Within DFT (r2SCAN), cubic MoNa$_4$Se$_5$ [P2$_1$3] (spin polarisation off) is found to have an E$_f$ of -0.85 eV per atom. Within DFT (r2SCAN), orthorhombic Pd$_4$Ni$_2$Sc [Cmmm] is found to have a modulus of rigidity (G) of 63 GPa and a Young's modulus E of 168 GPa. Within r²SCAN+rVV10, BiSc2AlTe5 [P63/mmc] is found to have a mean atomic volume of 30.8 Å3/atom. triclinic Sc$_3$AsO$_6$ [P-1] was studied in r²SCAN+rVV10, where its E$_f$ equals -3.13 eV per atom. NiRuCl6 [R-3] (double counting: following, kelvin: 600) was studied in PBEsol+DMFT at 600 K, where its magnetic-ion contribution to the states at the poorer edge of that gap equals 0.00 %. BaPt5In2 [C2/m] was studied in DFT (r2SCAN), where its ρ equals 13.69 g/cm^3, its energy above the convex hull of competing phases equals 54 meV/atom, its cohesive energy equals 5.04 eV per atom and its Fermi-level density of states equals 0.48 per eV per atom. Within r²SCAN+rVV10, monoclinic SnAg$_3$LaO$_5$ [P2$_1$] is found to have a calculated bandgap energy of 0.82 eV. Within DFT (r2SCAN), KTiCd5 [P21/m] is found to have an E$_f$ of 0.11 eV per atom. trigonal GaGeBi$_2$ [P3] was studied in r²SCAN+rVV10, where its ρ equals 7.49 g/cm^3, its energy above the convex hull of competing phases equals 70 meV/atom, its cohesive energy equals 2.98 eV per atom and its Fermi-level density of states equals 0.14 per eV per atom. tetragonal Co$_5$Y$_2$LuCa$_2$C$_5$ [P-4m2] was studied in DFT (r2SCAN), where its K$_0$ equals 114 GPa. Within r²SCAN+rVV10, tetragonal ZnRuSc$_2$ [P4/mmm] is found to have a K$_0$ of 110 GPa. Within hybrid DFT (HSE06), monoclinic Al$_3$O$_5$H [Cc] is found to have a calculated bandgap energy of 7.96 eV. Within r²SCAN+rVV10, monoclinic Ti$_3$ScSb$_4$ [C2/m] (remark: the magnetic order is undecided) is found to have a site magnetic moment (max.) of 0.21 μ_B, a saturation magnetisation μ_0M_s of 0.00 T, a spin polarization ratio at the Fermi energy (absolute value) of 0.00 % and an energy change from FM to the most stable non-FM ordering of 0.0 meV per magnetic atom. LiMnMoO4F [Cc] was studied in DFT (r2SCAN), where its K$_0$ equals 41 GPa. Within DFT (r2SCAN), GdIn3O6 [P212121] is found to have an E$_f$ of -2.28 eV per atom. YCo10Al2 [Immm] (double counting: fixed, bands: r2scan, kelvin: 600) was studied in r²SCAN+DMFT at 600 K with a fixed double counting, paramagnetic, where its E$_g$ (DMFT, paramagnetic) equals 0.0 eV, its largest long-lived local moment along one axis in paramagnetic DMFT equals 0.65 μ_B and its largest equal-time local moment ⟨m_z²⟩^(1/2) from dynamical mean-field theory (DMFT) equals 1.55 μ_B. Within DFT (r2SCAN), the (101) surface of Ca4MgNiSi2 [I4/mcm] (no spin) is found to have a specific surface energy of 0.85 J/m². the orthorhombic HgTa$_2$Hf$_2$Si (011) surface [F222] was studied in DFT (r2SCAN), where its workfunction equals 4.04 eV. tetragonal Al$_2$Mo$_2$Ti$_3$Sc [P-4m2] was studied in DFT (PBEsol), where its net magnetic moment μ equals 0.00 μ_B/atom. hexagonal Ni$_4$HgO$_5$ [P6$_3$/mmc] was studied in r²SCAN+U, where its mean atomic volume equals 10.5 Å3/atom. the orthorhombic V$_2$NbS (010) surface [Cmcm] was studied in DFT (r2SCAN), where its specific surface energy equals 1.90 J/m². triclinic NbSc$_2$O$_5$ [P-1] was studied in DFT (r2SCAN) (remark: the magnetic order is undecided), where its net magnetic moment μ equals 0.04 μ_B/atom. Within DFT (r2SCAN), the cubic Co$_8$B (210) surface [Fm-3m] is found to have a specific surface energy of 2.29 J/m². tetragonal Ti$_6$NiN$_7$ [I4/mmm] was studied in DFT (r2SCAN), where its ρ equals 5.60 g/cm^3, its energy above the convex hull of competing phases equals 54 meV/atom, its cohesive energy equals 6.39 eV per atom and its Fermi-level density of states equals 0.37 per eV per atom. monoclinic InBS$_3$ [Cc] was studied in r²SCAN+rVV10, where its E$_f$ equals -0.56 eV per atom. orthorhombic Fe$_2$Mn$_2$Cr$_2$Si$_5$ [Ibam] (double counting: fixed, kelvin: 600) was studied in PBEsol+DMFT at 600 K with a fixed double counting, where its magnetic-ion contribution to the states at the poorer edge of the DMFT gap (0 if there is no gap or a wide band sets it) equals 0.00 %. Within hybrid DFT (HSE06), tetragonal ordered Cd$_{0.5}$Zn$_{0.5}$Te [I-42d] is found to have a calculated direct gap E$_g$^dir of 1.88 eV. Within DFT (r2SCAN), TaN2 [Immm] is found to have a ρ of 9.43 g/cm^3, an energy above the convex hull of competing phases of 215 meV/atom, a cohesive energy of 6.76 eV per atom and a Fermi-level density of states of 0.06 per eV per atom. Within DFT (r2SCAN), Zr2TaCu2C3 [I4/mmm] is found to have a calculated bandgap energy of 0.00 eV. Within DFT (r2SCAN), rhombohedral ordered In$_{0.6}$Al$_{0.4}$N [R3m] is found to have a ρ of 5.78 g/cm^3, an energy above the convex hull of competing phases of 126 meV/atom and a cohesive energy of 4.42 eV per atom. orthorhombic Fe$_2$BiSbO$_6$ [Cmc2$_1$] was studied in r²SCAN+U, where its energy change from FM to the most stable non-FM ordering equals -165 meV per magnetic atom. orthorhombic ReSrO$_3$ [Cmc2$_1$] was studied in DFT (r2SCAN), where its ρ equals 8.42 g/cm^3, its energy above the convex hull of competing phases equals 79 meV/atom and its cohesive energy equals 5.87 eV per atom.